| compound | symmetry | theory | shear modulus of elasticity [GPa] | elastic modulus [GPa] |
|---|---|---|---|---|
| Cu8Ge | I4/mmm | r²SCAN+rVV10 | 50 | 136 |
| tetragonal Ti5Mn4Ag intermetallic | P4/mmm | r²SCAN | 44 | 113 |
| tetragonal VCu2 intermetallic | I4/mmm | r²SCAN | 58 | 154 |
| V3Rh2 | I4/mmm | r²SCAN | 67 | 182 |
| Ba2ThHf6O16 | R-3 | r²SCAN | 75 | 197 |
| Cd4TeSe3 | P-43m | r²SCAN+rVV10 | 14 | 39 |
| PdGe2Si21O48 | C2 | r²SCAN | 36 | 81 |
| tetragonal barium copper scandium oxide (Ba2CuScO4) | P4/mmm | r²SCAN | 39 | 103 |
| inverse spinel Mg2O4Sn | Imma | r²SCAN | 75 | 192 |
| Ti2Ru | I4/mmm | r²SCAN | 88 | 226 |
| SrNH | Pnma | r²SCAN | 34 | 85 |
| Y4AgTe | P21/m | r²SCAN+rVV10 | 28 | 72 |
| Ti3ReTc2 | P4/mmm | r²SCAN | 76 | 204 |
| monoclinic Ca3Ge2MgO8 | P2_1/c | r²SCAN | 44 | 116 |
| orthorhombic niobium beryllium boride (Nb3Be2B2) | Immm | r²SCAN | 190 | 446 |
| triclinic AsBiMnO5 | P-1 | r²SCAN+U | 31 | 81 |